Compound  Symmetry  Method  Remark  Alloy formation enthalpy from the R3m parent compounds ZrSeHI and TiSeHI [meV atom⁻¹]
ZrTi2Se3H3I3  Cm  r2SCAN+rVV10  doubtful: it includes the strain energy of another functional's geometry  10.44